Simulation summary

[DFT (PBEsol)] SnCuBi4Te8, sheet (remark: doubtful): electron work function = 5.27 eV
[DFT (PBEsol)] MoReSe3S, two-dimensional (2D) nanosheet, -1.2% uniaxial strain along the shortest lattice vector: electron work function = 4.30 eV